Computed values

According to harmonic transition-state theory on r2SCAN+rVV10//rev-vdW-DF2, the reaction Ru(Me-amd)2(CO)2* → Ru(Me-amd)2(CO)* + CO* on Ru(10-15) precovered with 5.9 CO per nm² (1.69 nm² cell, Me-amd: N,N'-dimethylacetamidinate) (remark: the same calculation in rev-vdW-DF2 missed its lab check on clean surfaces' barriers; the saddle has no imaginary mode on a rigid slab; any barrier to entering the layer is left out; may be too fast, as any rise to the separated fragments isn't counted) has a common logarithm of the reaction probability per surface collision from the gas phase at 300 °C, layer blocking not included of 0.0.
According to harmonic transition-state theory on r2SCAN+rVV10//rev-vdW-DF2, the reaction (CH3)2NNH2* → CH3N(CH2)NH2* + H* on Mo(110) precovered with 2.3 (Cp) per nm² (1.75 nm² cell) (remark: the same calculation in rev-vdW-DF2 missed its lab check on clean surfaces' barriers; any barrier to entering the layer is left out; may be too fast, as any rise to the separated fragments isn't counted) has a common logarithm of the reaction probability per surface collision from the gas phase at 300 °C, layer blocking not included of 0.0.